Computed values

TiIrSi2 in Pmc21 by MACE-MPA-0 (machine-learned potential) -> volume 14.0 Å³ per atom
Sn2S3Se in Cm by MACE-MPA-0+D3(BJ) (machine-learned potential) -> volume 23.0 Å³ per atom